Computed values

Experiment gives unstrained SiO2 (phase not stated) a refractive index of 1.55 (mean index). Experiment gives unstrained SiO2 (α-quartz, P3121) an exciton binding energy of 0.6 eV (single crystal, approximate, absorption edge minus first exciton peak). We ran HSE06+BSE on orthorhombic tridymite (SiO2) [C2221] (+2% biaxial strain in the (100) plane, other dimensions held) and found that its EB of the lowest-lying direct exciton is 1.387 eV and its index of refraction at 589 nm (excitons included) is 1.527.